Computed values

DFT-r2SCAN gives Ag3PtCu2Al2 in Fmmm a volume of 14.7 Å^3/atom.
BLYP predicts that TaAl2 in Cmmm has a density of states within about 0.2 eV of the Fermi energy of 0.453 states/eV per atom.
DFT-r2SCAN gives AgCuAl2S4 in I-42m an E_f of -0.92 eV atom⁻¹.
GLLB-SC predicts that GeSi5 in Cmc2_1 has a theoretical smallest direct gap of 0.911 eV.